trigonal yttrium silver scandium oxide (YAg2ScO4) (P-31m) was studied in r²SCAN, where its net magnetic moment equals 0.00 μB per atom.

Within r2SCAN+DMFT at 600 K with a fixed double counting, paramagnetic, orthorhombic Co-Rh compound Co3Rh5 (Amm2) (double counting: fixed, bands: r2scan, kelvin: 600) is found to have a paramagnet's gap by DMFT of 0.0 eV, a paramagnet's largest lasting local moment along one axis by DMFT of 0.90 μB and a largest instantaneous local moment along one axis by DMFT of 1.68 μB.

Within HSE, monoclinic strontium ruthenium oxide (Sr2RuO5) (P21/c) is found to have a volume of 14.8 Å³ per atom.

tetragonal Mn-Pt-Zn-Ga compound Mn2Pt4ZnGa (P4/mmm) was studied in r²SCAN, where its largest atomic moment equals 4.04 μB, its magnetisation equals 0.88 T, its size of the spin polarisation at Fermi level equals 10 % and its lead of parallel spins over the best other order equals 5 meV per magnetic atom.

Within HSE, tetragonal copper zirconium oxide (Cu2ZrO4) (I41/a) is found to have a volume of 10.1 Å³ per atom.

monoclinic cobalt gold molybdenum telluride (CoAu2Mo2Te5) (P21/m) was studied in r2SCAN+rVV10, where its density equals 9.24 g/cm³, its energy above competing phases equals 73 meV/atom, its cohesive energy equals 3.85 eV/atom and its states at Fermi level equals 0.13 per eV per atom.

trigonal Cr2GeTe3 (P-31m) was studied in r2SCAN+rVV10 (remark: the magnetic order is undecided), where its net magnetic moment equals 1.31 μB per atom.

Within r2SCAN+rVV10, orthorhombic lead gold indium oxide (PbAuInO5) (Pna21) is found to have a volume of 12.1 Å³ per atom.

CuSiF6·4H2O (P21/c) was studied in r2SCAN+U+rVV10, where its bulk modulus equals 34 GPa.

Li3AlCrO5 (Pna21) was studied in r2SCAN+U (remark: the magnetic order is undecided), where its largest atomic moment equals 1.50 μB, its magnetisation equals 0.23 T and its lead of parallel spins over the best other order equals 0.0 meV per magnetic atom.

Within HSE, tetragonal ZnCdGe2P4 (I-4) is found to have a volume of 21.3 Å³ per atom.

Within r2SCAN+rVV10, monoclinic magnesium scandium chloride (MgScCl4) (P2/m) is found to have a largest atomic moment of 0.59 μB, a magnetisation of 0.00 T and a lead of parallel spins over the best other order of -4 meV per magnetic atom.